Computed values

* F-43m ZnSe(110) on R3m BaTiO3(11-20): r²SCAN+rVV10 with HSE06 band edges valence band discontinuity ΔEv (positive if higher in ZnSe) 2.71 eV, conduction band discontinuity ΔEc (positive if higher in ZnSe) 1.38 eV
* rhombohedral Bi2Te2S (0001) deposited on rhombohedral Sb2Te2Se (0001): r²SCAN+rVV10 with HSE06 band edges valence band discontinuity ΔEv (positive if higher in Bi2Te2S) -0.532 eV, conduction band discontinuity ΔEc (positive if higher in Bi2Te2S) -0.505 eV
* rock-salt CdO (100) deposited on SiO2 (001) (P43212): r²SCAN+rVV10 with HSE06 band edges valence band discontinuity ΔEv (positive if higher in CdO) 2.64 eV, conduction band discontinuity ΔEc (positive if higher in CdO) -4.07 eV
* monoclinic Lu2WO6 (001) deposited on pyrochlore Gd2Sn2O7 (110): r²SCAN+rVV10 with HSE06 band edges (remark: 4f levels left out) valence band discontinuity ΔEv (positive if higher in Lu2WO6) -0.00312 eV, conduction band discontinuity ΔEc (positive if higher in Lu2WO6) 0.184 eV
* F-43m AlP(100) on Pnnm CaCl2(110), fit 3: r²SCAN+rVV10 with HSE06 band edges valence band discontinuity ΔEv (positive if higher in AlP) 1.76 eV, conduction band discontinuity ΔEc (positive if higher in AlP) -3.02 eV
* hexagonal Sc2O2S (0001) deposited on hexagonal MoTe2 (0001): r²SCAN+rVV10 with HSE06 band edges valence band discontinuity ΔEv (positive if higher in Sc2O2S) -0.524 eV, conduction band discontinuity ΔEc (positive if higher in Sc2O2S) 1.51 eV
* I-42d MgGeP2(110) on P42/mnm SnO2(110): r²SCAN+rVV10 with HSE06 band edges valence band discontinuity ΔEv (positive if higher in MgGeP2) 2.23 eV, conduction band discontinuity ΔEc (positive if higher in MgGeP2) 1.46 eV
* orthorhombic PdS2 (001) deposited on tetragonal AlInP2 (112) [zincblende (110)], coincidence cell 2: r²SCAN+rVV10 with HSE06 band edges valence band discontinuity ΔEv (positive if higher in PdS2) 0.850 eV, conduction band discontinuity ΔEc (positive if higher in PdS2) -0.431 eV